intermetallic ZrRuRhGa (F-43m), (110)-oriented surface, 6.6 Å thick layer | r²SCAN+SOC | electron work function 4.2 eV
BaLa5Sb6 (barium lanthanum antimonide) (C2/m), (010)-oriented surface, 6.9 Å thick layer | BLYP | electron work function 3.1 eV
Nb2CuZn3 (P63/mmc), (10-10) surface, 4.3 Å film | PBEsol | electron work function 4.2 eV
intermetallic Nb2W, slab model of the (001) surface, with a thickness of about 10 Å | r2SCAN | electron work function 3.9 eV
Hf2AlB6 (hafnium aluminum boride) (P6/mmm), (10-10)-oriented surface, 13.9 Å thick layer | HSE06 | electron work function 4.4 eV
LuFe2Si2 (lutetium iron silicide) (I4/mmm), (100)-oriented surface, 3.9 Å thick layer | PBEsol | electron work function 4.4 eV
intermetallic MoFe4 (I4/mmm), (001)-oriented surface, 14.5 Å thick layer | PBEsol+SOC | electron work function 4.0 eV
HfPt2Cu, (100) film, about 8 Å thick ({110} on the underlying tetragonal axes) | MS-B86bl | electron work function 4.5 eV
Ti2ZrMoC4 (titanium zirconium molybdenum carbide) (R3m), (11-20)-oriented surface, 7.8 Å thick layer | BEEF-vdW | electron work function 3.9 eV
LaC8 (lanthanum carbide) (P6/mmm), (10-11)-oriented surface, 6.3 Å thick layer | PBEsol | electron work function 2.1 eV
ScHf5C6 (scandium hafnium carbide), slab model of the (010) surface, approximately 10 Å thick, {110} in cubic notation, with titanium replacing the outermost hafnium | PBEsol | electron work function 4.2 eV
Hf4C3N (P4/mmm), (110)-oriented surface, 4.6 Å thick layer | PBEsol (remark: doubtful) | electron work function 2.9 eV
Co2Ni3As2, (010) film, about 11 Å thick (on the ordered crystal's own axes), with Mn for the outermost Co | N12 | electron work function 3.4 eV
HfZrAg (I4mm), (110) surface, 9.0 Å film | PBEsol | electron work function 3.8 eV
SrCuGa2Al (I-4m2), (100) surface, 4.2 Å film | PBEsol | electron work function 3.5 eV
intermetallic TiRh3, slab model of the (111) surface, with a thickness of about 13 Å | HSE06 | electron work function 4.5 eV
intermetallic ZrAuIn (P6_3mc), (11-20)-oriented surface, 4.6 Å thick layer | r²SCAN+SOC | electron work function 4.4 eV
intermetallic PdAu2Al6 (Immm), (100)-oriented surface, 8.5 Å thick layer | HSE06 | electron work function 4.4 eV
BaPd2Sb2 (P4/nmm), (100) surface, 9.4 Å film | HSE06 | electron work function 3.8 eV
WSnF5 (tungsten tin fluoride) (C2/c), (100)-oriented surface, 8.4 Å thick layer | PBEsol | electron work function 4.1 eV
intermetallic Zr6AuAg (I4/mmm), (100)-oriented surface, 4.5 Å thick layer | PBEsol | electron work function 3.9 eV
NiTe (nickel telluride) (R3m), (11-20)-oriented surface, 5.2 Å thick layer | PBEsol | electron work function 4.6 eV
TaVMo (P4/nmm), (100) surface, 7.8 Å film | PBEsol | electron work function 4.0 eV
Fe5CoNi4, (110) film, about 8 Å thick ({310} on the underlying tetragonal axes), with Pt for the outermost Fe | rev-vdW-DF2 | electron work function 4.9 eV